First-principles data

formula  space group  case  theory  remark  result  expt.
rhombohedral AgMo  R-3m, #166  -  PBE  -  DOS within ~0.2 eV of EF 0.742 states/eV per atom; average vF 6.042 10⁵ m/s  -
cubic NbMgO3  Pm-3m, #221  -  r2SCAN  -  DOS within ~0.2 eV of EF 0.282 states/eV per atom  -
CuInAg  I4mm  -  LDA  -  DOS within ~0.2 eV of EF 0.264 states/eV per atom  -
orthorhombic TaTiSiGe  Pmm2, #25  -  PBEsol  -  DOS within ~0.2 eV of EF 0.499 states/eV per atom  -
cubic InCu2Ag  F-43m, #216  -  r2SCAN  -  DOS within ~0.2 eV of EF 0.257 states/eV per atom; average vF 13.39 10⁵ m/s  -
Ni2AlAs  Pmc21  -  PBEsol  -  DOS within ~0.2 eV of EF 0.347 states/eV per atom  -
tetragonal SnRuSr2O6  P4/mmm, #123  -  PBE  not the ground state  DOS within ~0.2 eV of EF 0.300 states/eV per atom; maximum spin magnetic moment on a single atom 1.316 μ_B  -
hexagonal PtCo  P-6m2, #187  fixed CoCu cell  PBE  -  DOS within ~0.2 eV of EF 0.819 states/eV per atom; average vF 4.566 10⁵ m/s; spin polarisation near the Fermi level -62.41 %; maximum spin magnetic moment on a single atom 1.726 μ_B  unstrained PtCo (CuAuI type, P4/mmm): ordered moment = 1.6 μB (for Co, ordered)
MoTaS2Se2  -  two-dimensional structure  SCAN  doubtful  DOS within ~0.2 eV of EF 0.388 states/eV per atom  -
rhombohedral AlTi2Co  R3m, #160  fixed CoCu2Al cell  PBE  doubtful  DOS within ~0.2 eV of EF 0.997 states/eV per atom  -
In2PSb  R3m  -  PBEsol  -  DOS within ~0.2 eV of EF 0.051 states/eV per atom; Hill-averaged shear modulus GH 23.73 GPa; polycrystalline Young's modulus (Hill) 61.72 GPa; C11 86.19 GPa; C12 35.52 GPa; C13 30.42 GPa  -
hexagonal Pt6MoNb  P-6m2, #187  ε = +2% along [0001], all other strain components zero  optB88-vdW  -  DOS within ~0.2 eV of EF 0.579 states/eV per atom; ΔE vs. the undeformed cell 7.437 meV atom⁻¹; applied uniaxial stress (σ > 0 for tension) 7.466 GPa  -